Calculated properties

Crystal  Space group  Functional  Result
Rb$_{3}$TeS$_{2}$  P$\bar{6}$2m, no. 189  r2SCAN+rVV10  minimum S–S interatomic distance 2.15 angstrom; minimum Te–Te interatomic distance 2.77 angstrom; minimum Rb–S interatomic distance 3.24 angstrom
Ba3SrBi2O9  P-3m1  r²SCAN  minimum Bi–O interatomic distance 2.03 angstrom; minimum Sr–O interatomic distance 2.35 angstrom; minimum Ba–O interatomic distance 3.00 angstrom
Rh$_{6}$Ga$_{5}$Al  Immm, no. 71  r²SCAN  minimum Rh–Ga interatomic distance 2.58 angstrom; minimum Rh–Al interatomic distance 2.59 angstrom
Rb$_{3}$CaZn$_{2}$F$_{9}$  P$\bar{3}$m1, no. 164  r²SCAN  minimum Zn–F interatomic distance 2.03 angstrom; minimum Ca–F interatomic distance 2.22 angstrom; minimum Rb–F interatomic distance 2.94 angstrom
PrBiCu2O2Se2  P4mm  r²SCAN  minimum Bi–O interatomic distance 2.30 angstrom; minimum Pr–O interatomic distance 2.39 angstrom; minimum Cu–Se interatomic distance 2.47 angstrom
Ac$_{4}$Ti$_{4}$O$_{11}$  Pm, no. 6  r2SCAN+U  minimum Ti–O interatomic distance 1.97 angstrom; minimum Ac–O interatomic distance 2.52 angstrom
CaCo2GeSi  I4mm  r²SCAN  minimum Co–Si interatomic distance 2.24 angstrom; minimum Co–Ge interatomic distance 2.32 angstrom; minimum Ca–Ge interatomic distance 3.05 angstrom
Cs$_{3}$PdCl$_{6}$  P2$_{1}$/c, no. 14  r2SCAN+rVV10  minimum Pd–Cl interatomic distance 2.34 angstrom; minimum Cs–Cl interatomic distance 3.22 angstrom
CaAu$_{4}$In  Cmcm, no. 63  r²SCAN  minimum Au–In interatomic distance 2.75 angstrom; minimum Au–Au interatomic distance 2.77 angstrom; minimum Ca–Au interatomic distance 2.98 angstrom
Sr$_{3}$Sb$_{4}$  Fdd2, no. 43  r2SCAN+rVV10  minimum Sb–Sb interatomic distance 2.86 angstrom; minimum Sr–Sb interatomic distance 3.38 angstrom
C13H12ClN3O3S  P-1  r2SCAN+rVV10  minimum C–Cl interatomic distance 1.73 angstrom
KRhF$_{6}$  R$\bar{3}$m, no. 166  r²SCAN  minimum Rh–F interatomic distance 1.87 angstrom; minimum K–F interatomic distance 2.83 angstrom
LiTlPb2Br6  R3  r2SCAN+rVV10  minimum Li–Br interatomic distance 2.78 angstrom; minimum Pb–Br interatomic distance 2.97 angstrom; minimum Tl–Br interatomic distance 3.17 angstrom
Cs2NaErBr6  Fm-3m  r2SCAN+rVV10  minimum Er–Br interatomic distance 2.74 angstrom; minimum Na–Br interatomic distance 2.84 angstrom; minimum Cs–Br interatomic distance 3.95 angstrom
Sr$_{3}$Ni$_{4}$Ir$_{2}$As$_{6}$  Immm, no. 71  r²SCAN  minimum Ni–As interatomic distance 2.29 angstrom; minimum Ir–As interatomic distance 2.43 angstrom; minimum Sr–As interatomic distance 3.25 angstrom; minimum Sr–Ni interatomic distance 3.31 angstrom
Pm2Be2GeO7  P-421m  r²SCAN  minimum Be–O interatomic distance 1.56 angstrom; minimum Ge–O interatomic distance 1.75 angstrom; minimum Pm–O interatomic distance 2.34 angstrom
YbIr2Si2  I4/mmm  r²SCAN  minimum Ir–Si interatomic distance 2.39 angstrom; minimum Yb–Si interatomic distance 3.12 angstrom
BaPd$_{2}$In$_{2}$  P4/nmm, no. 129  r²SCAN  minimum Pd–In interatomic distance 2.72 angstrom; minimum Ba–Pd interatomic distance 3.48 angstrom
Rb$_{2}$CrCl$_{5}$  P4/mmm, no. 123  r2SCAN+U+rVV10  minimum Cr–Cl interatomic distance 2.34 angstrom; minimum Rb–Cl interatomic distance 3.43 angstrom
SrAu2Bi3  C2/m  r2SCAN+rVV10  minimum Au–Au interatomic distance 2.83 angstrom; minimum Au–Bi interatomic distance 2.91 angstrom; minimum Sr–Au interatomic distance 3.14 angstrom
Mg$_{6}$Ga$_{5}$Ge  Cmmm, no. 65  r²SCAN  minimum Mg–Ga interatomic distance 2.90 angstrom; minimum Mg–Ge interatomic distance 2.90 angstrom
Ca$_{4}$Bi$_{2}$Te  I$\bar{4}$2d, no. 122  r2SCAN+rVV10  minimum Ca–Bi interatomic distance 3.17 angstrom; minimum Ca–Te interatomic distance 3.22 angstrom
Cs$_{2}$LaPu$_{3}$O$_{12}$  C2/m, no. 12  r2SCAN+U  minimum Pu–O interatomic distance 1.82 angstrom; minimum La–O interatomic distance 2.35 angstrom; minimum Cs–O interatomic distance 3.11 angstrom
KLiNd$_{2}$Mo$_{4}$O$_{16}$  C2/c, no. 15  r²SCAN  minimum Mo–O interatomic distance 1.73 angstrom; minimum Li–O interatomic distance 2.01 angstrom; minimum Nd–O interatomic distance 2.37 angstrom; minimum K–O interatomic distance 2.73 angstrom
CaAu(SeO$_{3}$)$_{2}$  C2/c, no. 15  r²SCAN  minimum Se–O interatomic distance 1.66 angstrom; minimum Au–O interatomic distance 2.14 angstrom; minimum Ca–O interatomic distance 2.45 angstrom
ThCr$_{2}$Ge$_{2}$  I4/mmm, no. 139  r²SCAN  minimum Ge–Ge interatomic distance 2.51 angstrom; minimum Cr–Ge interatomic distance 2.54 angstrom; minimum Th–Ge interatomic distance 3.22 angstrom
Cs$_{3}$KAu$_{2}$H$_{6}$  P$\bar{3}$m1, no. 164  r2SCAN+rVV10  minimum Au–H interatomic distance 1.72 angstrom; minimum K–H interatomic distance 2.70 angstrom; minimum Cs–H interatomic distance 2.93 angstrom
BaMg2Zn  R3m  r²SCAN  minimum Mg–Zn interatomic distance 2.79 angstrom; minimum Mg–Mg interatomic distance 2.93 angstrom; minimum Ba–Zn interatomic distance 3.54 angstrom
gadolinium chromite (GdCrO$_{3}$)  Pnma, no. 62  r2SCAN+U  minimum Cr–O interatomic distance 1.98 angstrom; minimum Gd–O interatomic distance 2.28 angstrom
Ta$_{2}$TeSe$_{2}$  C2/m, no. 12  r2SCAN+rVV10  minimum Ta–Se interatomic distance 2.56 angstrom; minimum Ta–Te interatomic distance 2.80 angstrom
V5Pd4Pt  P4/mmm  r²SCAN  minimum Pd–Pd interatomic distance 2.71 angstrom; minimum Pt–Pt interatomic distance 2.71 angstrom; minimum V–V interatomic distance 2.71 angstrom
Ti$_{3}$In$_{3}$Al$_{2}$  P$\bar{6}$2m, no. 189  r²SCAN  minimum Ti–Al interatomic distance 2.75 angstrom; minimum In–Al interatomic distance 2.88 angstrom